DFT results

Compound & Case & Theory & Result \\
\hline
reactant complex of the gas-phase ligand exchange Cu(hfac)(cod) + BH3 → CuH(cod) + BH2OC(CF3)(CHC(CF3)(O)) & singlet; cod: 1,5-cyclooctadiene, hfac: hexafluoroacetylacetonate & ωB97X-D3(BJ) & Cu-O distance (bond that the reaction breaks) 2.04 Å; Cu-O Mayer bond order (bond that the reaction breaks) 0.55; B-H distance (bond that the reaction breaks) 1.22 Å; B-H Mayer bond order (bond that the reaction breaks) 0.91; Cu-H distance (bond that the reaction forms) 2.68 Å; Cu-H Mayer bond order (bond that the reaction forms) 0.03 \\
the product complex of the gas-phase ligand exchange Cu(dmap)2 + Al(CH3)2Cl → Cu(dmap)Cl + Al(dmap)(CH3)2 & doublet; dmap: 1-dimethylamino-2-propoxide & ωB97X-D3(BJ) & Cu-O distance (bond that the reaction breaks) 1.93 Å; Cu-O Mayer bond order (bond that the reaction breaks) 0.45; Al-Cl distance (bond that the reaction breaks) 4.74 Å; Al-Cl Mayer bond order (bond that the reaction breaks) 0.00; Cu-Cl distance (bond that the reaction forms) 2.20 Å; Cu-Cl Mayer bond order (bond that the reaction forms) 0.87 \\
the gas-phase ligand exchange Cu(P(CH3)3)(acac) + Si2H6 → CuH(P(CH3)3) + CH3C(O)CHC(CH3)OSiH2SiH3 & acac: acetylacetonate & ωB97X-D3(BJ) & Cu-O distance (reacting bond in the first reactant) 1.99 Å; Cu-O Mayer bond order (reacting bond in the first reactant) 0.83; Hirshfeld charge on the Cu in the first reactant 0.29 e; Si-H distance (reacting bond in the second reactant) 1.49 Å; Si-H Mayer bond order (reacting bond in the second reactant) 0.95; Hirshfeld charge on the Si at the reaction site in the second reactant 0.2 e \\